First-principles data

- beta-Ga2O3, Ta at the Ga position, on the Ga site with 6 O neighbours at a mean 2.00 Å, net spin 0 μB at charge +2 and 1 μB at charge +1: HISS (remark: such barriers missed their lab check, and real ones can be far lower) classical capture barrier from the configuration-coordinate curves (electron capture at charge +2) 0.01 eV, Marcus capture barrier (electron capture at charge +2) 0.01 eV